SrMg3SnN4 (Cm); r²SCANh, of the electrons alone, at long wavelengths; birefringence: 0.017; refractive index: 2.306
Li-Sr-Pt compound Li4SrPt (Pmma); DFT (r2SCAN); spin polarisation of the current, negative for the minority spin: 0.00 %; lowest plasma frequency of any direction: 3.24 eV; highest plasma frequency of any direction: 4.06 eV; resistivity times mean free path: 21.0 10⁻¹⁶ Ω m²; resistivity times mean free path, along the best axis: 17.4 10⁻¹⁶ Ω m²; resistivity times mean free path, along the worst axis: 25.3 10⁻¹⁶ Ω m²
HgTeSe2 (P42/ncm); r²SCAN+rVV10; net magnetic moment: 0.00 μB per atom
zinc-blende GaP (F-43m); an optimally tuned hybrid with spin-orbit coupling; calculated band gap: 2.32 eV [lab value: band gap = 2.2 eV]